Simulation summary

bare (0001) face of ruthenium, Hf(NO3)4 adsorbed on a full inhibitor layer of (dimethylamino)trimethylsilane (bound by SiMe3(NMe2) → SiC5H14N* + ½ H2; 1.9 per nm²), less one molecule per cell,, slab cell with a surface area of 1.57 nm² by r2SCAN+rVV10 => shortest distance from the molecule's O to the surface's Ru 2.15 Å, shortest distance from the molecule's N to the surface's Ru 2.10 Å, height of the precursor's Hf above the undisturbed layer's top heavy atom -0.2 Å, net Bader charge of the adsorbed molecule -1.34 e
β-Ga2O3 (space group C2/m), As on O's site, on the O site with 3 Ga neighbours at a mean 1.91 Å, net spin 1 μB at charge +2 and 0 μB at charge +1, in a metastable form at charge +1 by r2SCAN + one-dimensional multiphonon theory with HSE06 coupling (remark: one charge is never the lowest (negative U); other routes probably dominate; depends on where the coupling is taken; such values missed their lab check badly, and real capture can be far faster) => direct multiphonon capture cross-section at 300 K (electron capture at charge +2) 1.3e-15 cm²
bare TiN(100), TiCl4 adsorbed on a full inhibitor layer of acetic acid (bound by AcOH → C2H3O2* + ½ H2; 5.6 per nm²), less one molecule per cell,, 1.78 nm² cell by r2SCAN+rVV10 => shortest distance from the molecule's Cl to the surface's Ti 2.58 Å, height of the precursor's Ti above the undisturbed layer's top heavy atom -0.1 Å, net Bader charge of the adsorbed molecule -0.77 e
a-Si3N4 slab terminated by NH2 (4.3 nm⁻²) and NH (4.3 nm⁻²), reaction RuO4 → RuO4* (in which the surface's Si-N bond parts) at a full inhibitor layer of octylphosphonic acid (bound by OctPO3H2 + NH2* → PC8H18O3* + NH3; 4.3 per nm²), less one molecule per cell,, slab cell with a surface area of 1.16 nm² by r2SCAN+rVV10 (remark: not checked against measurements; a structure isn't fully relaxed; from a constrained structure, not a true saddle; its edge-sharing tetrahedra may be unusually reactive; its electronic state is in doubt; one patch of a glass that a learned potential made; other bonds change too; the reference layer relaxed to a lower form; the slab has a lower form) => transition-state energy (relative to the separated reactants) 5.08 eV, activation barrier (from the adsorbed state) 5.49 eV, shift of the transition-state energy by the inhibitor (inhibited less uninhibited surface, each at its best site) 4.68 eV
diamond cubic silicon, (Al_Si + Fe_i) complex, charge 0, spin 3/2, about Cs symmetry, nucleus: Si with 3 Si at 2.35 to 2.36 Å, 1 Al at 2.49 Å and 1 Fe at 2.68 Å, 2.68 Å from the atom with the most spin by DD-PBE0 on HSE06 geometries => net spin on the atom (in its Voronoi cell) 0.046 electrons
titanium at the Σ17 (410)[001] symmetric tilt boundary in face-centered cubic copper, solute coverage of one atom per 0.79 nm² by DFT-r2SCAN (remark: only its sign was checked against measurements) => Rice-Wang change in the work of separation per solute atom (negative if embrittling) (solute left where the cleavage finds it) 0.99 eV, change in the work of separation per area (solute left where the cleavage finds it) 0.20 J/m²
Fe-doped monoclinic HfO2 (P21/c) with Fe on 18.8% of cation sites and charge-compensating vacancies on 4.69% of O sites, fully relaxed, single Hf26Fe6O61 SQS by DFT-PBEsol (remark: not checked against measurements) => energy relative to the polar Pca21 phase -67.7 meV per formula unit
4H-silicon carbide, (C_i + O_i) complex, 4H polytype, charge -1, spin 1/2, about Cs symmetry, nucleus: Si with 4 C at 1.76 to 1.89 Å, 1.76 Å from the atom with the most spin by r2SCAN on HSE06 geometries (remark: the isotropic part lacks core polarization) => isotropic ²⁹Si hyperfine coupling a 31.6 MHz, axial ²⁹Si hyperfine coupling b (A∥ = a + 2b) 0.85 MHz
amorphous InGaZnO4 with a low mass density of 5.53 g cm⁻³, In atom (bonded to 6 O; to 5 O without the defect; 3.25 Å from the defect) at interstitial H (charge -1; as a hydroxyl; nearest metals Ga at 2.6 Å, Ga at 2.7 Å, Zn at 2.8 Å, In at 2.9 Å and In at 3.0 Å) by LAK on r2SCAN geometries (remark: such values missed their lab check, which had only other elements; a learned potential made the glass; metals trap two of the electrons, and in HSE06 such forms are almost never as stable as charge +1; includes a lasting rearrangement of the glass) => quadrupole coupling C_Q of ¹¹⁵In 173 MHz
wurtzite ZnO with Cd on 25% of the cation sites, (0001) film at +2% biaxial strain, one quasi-random Zn36Cd12O48 cell, single domain by DFT-PBEsol (remark: the same calculation in r2SCAN+rVV10 missed its lab check; the gap is narrow, which makes responses unsure) => piezoelectric constant d33,f of a clamped film (along its normal) 11.40 pm/V
amorphous SiO2 (4.1 OH/nm²), etch step (*O)3Si(OH) + HF(g) + MeOH(g) → (*O)3SiF + CH3OH(g) + H2O(g) (HF replacing OH, with MeOH as the proton's relay), starting geometry around one Si atom: Si-O bonds of 1.59, 1.61, 1.64 and 1.65 Å, in a cell of 1.45 nm² by r2SCAN+rVV10 (remark: not checked against measurements; a better way to the gas may need less; one patch of a glass that a learned potential made; one site of one small amorphous model; the surface is metastable, as it has a lower form) => desorption energy of both gaseous products 0.90 eV
CH3CH(CH3)N on Si-terminated CoSi2(111) by rev-vdW-DF2 => shortest bond from adsorbate N to surface Si 1.71 Å, shortest bond from adsorbate N to surface Co 1.88 Å, C-C bond length within the adsorbate 1.53 Å, C-N bond length within the adsorbate 1.45 Å
substitutional Sr_Hf defect at the (100) 180° domain wall of Pca2_1 HfO2, with the tetragonal pattern reversed and the polar layers in register, charge -2, defect at (0, 0, 0) of the non-polar parent's cell, one defect per 51 Å² of wall, wall moving with oxygen crossing the cation plane by HSE06 on r2SCAN+rVV10 geometries (remark: not checked against measurements; uncorrected for its images' field, which can attract the wall) => barrier for the wall to step through the defect (easier direction) 0.107 eV, barrier for the wall to step through the defect (harder direction) 0.385 eV, highest overall climb for the wall to pass the defect (easier direction) 0.494 eV, highest overall climb for the wall to pass the defect (harder direction) 0.553 eV
loss of one Cl atom from adsorbed AlClF to the Al/Co-terminated CoAl(110) surface, leaving AlF* and Cl* by harmonic transition-state theory on r2SCAN+rVV10//rev-vdW-DF2 (remark: the same calculation in rev-vdW-DF2 missed its lab check on barriers; the slab's lower magnetic state isn't used) => log10 of the forward rate constant in s⁻¹ (200 °C) 10.4, log10 of the forward rate constant in s⁻¹ (300 °C) 10.8, log10 of the forward rate constant in s⁻¹ (400 °C) 11.0, log10 of the backward rate constant in s⁻¹ (300 °C, per site at unit coverages) 8.1
outward diffusion of N at the W(110) surface, the most weakly bound atom of an adsorbed layer of 5.3 N atoms/nm² (3 per cell), with the others left on the surface, from its most stable site up to 2.15 Å deep to that on the surface by rev-vdW-DF2 (remark: not checked against measurements) => overall barrier (without zero-point energy) 0.87 eV, zero-point correction to the barrier -0.01 eV, rate prefactor (300 °C) 5.5e+12 s⁻¹
an interstitial O2 molecule in amorphous In-Zn oxide (In:Zn = 2:1), Fermi level at the conduction band minimum, against O2 gas by DFT-HSE06 (remark: a learned potential made the glass; not checked against measurements, and a related check on crystals missed; without dispersion) => standard deviation over sites beside voids of the formation energy (charge 0) 0.42 eV, standard deviation over sites beside voids of the formation energy (charge -1) 0.44 eV, standard deviation over sites beside voids of the formation energy (charge -2) 0.47 eV
a 5-layer stack of BN in Ab Bc Cb Ac Ca stacking, sites lettered from the bottom, anions in capitals by r2SCAN+rVV10 (remark: not checked against measurements) => valence band maximum relative to the vacuum above (at 0.95 of the way from Γ to K) -6.095 eV, share of the valence band maximum on layer 1 from the bottom 0.00 %, share of the valence band maximum on layer 2 from the bottom 0.00 %, share of the valence band maximum on layer 3 from the bottom 1 %, share of the valence band maximum on layer 4 from the bottom 38 %, share of the valence band maximum on layer 5 from the bottom 61 %
rutile-phase TiO2 containing 2 Al in place of Ti and 1 vacant O site per 8 formula units, (110) epilayer commensurately strained on MoO2, most stable atomic arrangement identified, sp. gr. P1 by r2SCAN+rVV10 (remark: not checked against measurements) => mean bond length of Al 1.813 Å, shortest bond of Al 1.745 Å, effective coordination number of Al 4.6, largest displacement of Al from its ideal site 0.47 Å, mean bond length of Ti 1.907 Å, shortest bond of Ti 1.730 Å
Mo (space group Im-3m), Cl trapped at a vacancy by RPBE on rescaled r2SCAN geometries (remark: not checked against measurements) => log10 of the vacancies per host atom needed to trap half of the Cl (100 °C) -78.3, log10 of the vacancies per host atom needed to trap half of the Cl (400 °C) -43.8, log10 of the vacancies per host atom needed to trap half of the Cl (800 °C) -27.8
freestanding (001)-oriented film of θ-phase Al2O3 (C2/m, 8 cation layers thick), Miller indices referred to a 11.8 × 2.9 × 5.6 Å cell, clean surface by PBEsol on r2SCAN+rVV10 geometries (remark: not checked against measurements) => surface energy (mean of both faces) 1.92 J/m², energy relative to the bulk α (corundum, R-3c) phase 350.6 meV per cation, energy of the crystal that it was cut from relative to the bulk α (corundum, R-3c) phase 94.7 meV per cation, magnitude of the difference between its faces' vacuum levels 0.00 eV
gaseous Ta(NMe2), name: (dimethylamido)tantalum by ωB97M-V//ωB97X-D3(BJ) (remark: not checked against measurements; not a one-electron transition, so may not be a spectrum's first strong band) => vertical ionization energy 6.73 eV
bare RuAl (110) substrate, surface Ru atom (bonded to 6 Al and 4 Ru, and to C and S of the adsorbate; 0.2 Å above the adsorbate-free surface's top heavy atom) beside reacted thiophene (rearranged), surface coverage 1.00 nm⁻² by PBEsol ΔSCF on r2SCAN+rVV10 geometries (remark: its lab check passed, but had no case like this; its calibration, in a metal, may not carry over; other products may be lower) => core-level Ru 3d5/2 binding energy (from the Fermi level, calibrated to one measured line) 279.28 eV
gas-phase reaction Ni(CO)4 → Ni(CO)3 + CO by r2SCAN+rVV10//PBE0-D3(BJ) (remark: the same calculation in ωB97M-V missed its lab check) => reaction enthalpy at 298 K 139.3 kJ/mol
hydroxylated monoclinic ZrO2(-111), with 4.5 bridging OH per nm², surface O atom (bonded to Zr, and to Zr of the adsorbate; accepting an H bond from O; 0.4 Å above the adsorbate-free surface's top heavy atom) beside the adsorbed product of the step O-Zr(NMe2)3* + O3 → O-Zr(NMe2)2(NMeCH2-OOOH)* (earlier: Zr(NMe2)4 binds at O-H and loses NMe2 as HNMe2), coverage 0.75 per nm² by HSE06 ΔSCF on r2SCAN+rVV10 geometries (remark: its lab check passed, but had no case like this; the product may have lower forms) => core-level O 1s binding energy (from the vacuum level of the adsorbate-free surface, calibrated to one measured line) 534.40 eV, core-level O 1s binding-energy shift (relative to the substrate's own line) -0.23 eV